Simulation summary

When ordered Mg$_{0.4}$Cd$_{0.2}$Zn$_{0.4}$Se in #160 (+0.5% equibiaxial strain in (0001)) is calculated with GGA-PBEsol (remark: doubtful), the average high-frequency dielectric constant is 6.384 and the polarization-averaged long-wavelength refractive index is 2.527. When AgCu$_3$Cs$_4$Po$_4$ in #121 is calculated with HSE, the theoretical energy band gap is 0.98 eV. When Al3PAs2 in P3m1 (+1.6% biaxial strain in the (0001) plane) is calculated with PBEsol on HSE06 bands+SOC, the directionally averaged electron mobility at room temperature is 432.9 cm2/V·s, the electron mobility at room temperature averaged over directions in the strained plane is 469.8 cm2/V·s, the out-of-plane electron mobility at room temperature under in-plane strain is 358.9 cm2/V·s, the orientation-averaged mobility of holes at room temperature is 218.5 cm2/V·s, the μ$_h$ (strain-plane average, 300 K) is 133.0 cm2/V·s and the hole mobility μ$_h$ normal to the plane of strain at room temperature is 389.4 cm2/V·s. When GaGe$_3$C$_3$N in #6 (using the GaSi$_3$C$_3$N cell parameters) is calculated with AM05, the average high-frequency dielectric constant is 6.791 and the polarization-averaged long-wavelength refractive index is 2.606. We ran PBE0 on MgAlGaSnAs4 in I-4 and found that its transverse acoustic velocity v$_T$ in polycrystalline form is 2.753 km/s and its Debye temperature derived from elastic moduli is 311.6 K. We ran r²SCAN+SOC on Ag$_2$YLa in #123 and found that its volume per atom is 25.7 Å³/atom. We ran PET-OMat-S (machine-learned potential) on ScSbFe$_2$O$_6$ in #146 (using the ScSbNi$_2$O$_6$ cell parameters) (remark: without LO-TO splitting) and found that its ω$_{max}$(Γ) is 706 cm⁻¹. When IrNaK$_2$H$_6$ in #225 is calculated with r²SCAN+D3(BJ), the electron effective mass is 0.49 m_0. When LuY$_2$K$_3$Te$_6$ in #12 is calculated with GGA-PBEsol, the formation energy per atom is -1.37 eV/atom. When ordered Zn$_{0.25}$Cd$_{0.75}$AlAsO in #1 is calculated with BLYP, the electron effective mass is 0.11 m_0. When Ga$_3$In$_3$SSe$_5$ in #8 is calculated with HSE06+D3(BJ), the wavenumber of the lowest-lying optical phonon at the Brillouin zone centre (negative if imaginary) is 46.71 cm⁻¹. We ran SCAN on Rh$_7$V in #225 and found that its theoretical energy band gap is 0.00 eV. We ran AM05 on LaPdSb in F-43m and found that its K$_0$ is 86 GPa. When AgScS$_2$ in #113 is calculated with GGA-PBEsol (remark: without LO-TO splitting), the ω$_{max}$(Γ) is 312 cm⁻¹. When ZrSn$_2$S$_3$Te$_3$ in #156 is calculated with r²SCAN-L, the density of states within about 0.2 eV of the Fermi energy is 0.214 states/eV per atom. We ran HSE on NiSc$_2$Mg$_2$ in #139 (+2% equibiaxial strain in (001)) and found that its density of states within about 0.2 eV of the Fermi energy is 0.397 states/eV per atom. We ran GGA-PBEsol on Tl$_3$Pd$_2$ in #164 and found that its formation energy per atom is -0.16 eV/atom. When Sb$_2$AsSe in #12 is calculated with HSE, the theoretical energy band gap is 0.00 eV. We ran GGA-PBEsol on Hg$_2$CdS$_3$ in #156 (remark: doubtful: two programs disagree under PBEsol) and found that its κ$_L$,c(300 K) is 1.440 W/m-K. We ran GGA-PBEsol on SrCO$_3$ in #160 (+2% axial strain along [1$\bar{1}$00] at fixed cross-section) and found that its strain energy is 2.250 meV atom⁻¹ and its uniaxial tensile stress (negative in compression) is 2.761 GPa. When HfHgF$_6$ in #148 is calculated with GGA-PBEsol, the formation energy per atom is -2.86 eV/atom. When ordered Hf$_{0.5}$Zr$_{0.5}$TiSi in #8 is calculated with GGA-PBEsol, the formation energy per atom is -0.74 eV/atom. We ran r²SCAN on ordered Sr$_{0.5}$Ca$_{1.5}$Pt$_3$Zn in #160 and found that its density is 11.15 g/cm³, its average nearest-neighbour interatomic distance is 2.759 Å, its cell length a is 5.594 Å, its lattice constant c is 24.88 Å, its mean nearest-neighbour (NN) distance of calcium for a coordination number of 16 is 3.212 Å and its mean nearest-neighbour (NN) distance of strontium for a coordination number of 16 is 3.229 Å. When GaSc$_2$N$_3$ in #71 is calculated with LDA, the volume per atom is 10.4 Å³/atom. When AlInTe$_3$ in #155 is calculated with LDA, the density of states within about 0.2 eV of the Fermi energy is 0.113 states/eV per atom. When Pd$_2$CaGe$_2$ in #139 is calculated with GGA-PBEsol, the intrinsic resistivity at 300 K is 23.6 uOhm cm. We ran r²SCAN+rVV10 on SrCd$_2$S$_3$ in #71 and found that its electron effective mass is 0.17 m_0. We ran PET-OMat-S (machine-learned potential) on CuRu$_3$Ti$_4$ in #47 (remark: without LO-TO splitting) and found that its ω$_{max}$(Γ) is 287 cm⁻¹. When CuAu$_5$ in #123 is calculated with rVV10, the density of states within about 0.2 eV of the Fermi energy is 0.273 states/eV per atom. We ran HSE on Pd$_2$InAu in #25 and found that its wavenumber of the lowest-lying optical phonon at the Brillouin zone centre (negative if imaginary) is 70.65 cm⁻¹. We ran GGA-PBEsol on ZnAuNd$_2$Si$_2$ in #187 and found that its spin polarization ratio near the Fermi energy is 92.85 % and its maximum local spin moment is 3.331 μ_B. When TiHf$_2$Se$_3$S$_3$ in #1 (P = 4.5 GPa) is calculated with r²SCAN+D3(BJ) (remark: without LO-TO splitting), the ω$_{max}$(Γ) is 339 cm⁻¹.